DFT results

r2SCAN gives TaAl2W6Ti3 (Imm2) a calculated density of 12.80 g/cm³, an average nearest-neighbor distance ⟨d_NN⟩ of 2.665 angstrom, an a-axis length of 4.454 angstrom, a lattice constant b of 9.847 angstrom, a c of 8.764 angstrom and an average distance from Ta to its 14 nearest neighbors of 2.947 angstrom.

rev-vdW-DF2 gives IrTeI (P3m1) a single-crystal elastic constant C33 of 21.50 GPa, a single-crystal elastic constant C44 of 14.28 GPa and a ν_H of 0.255.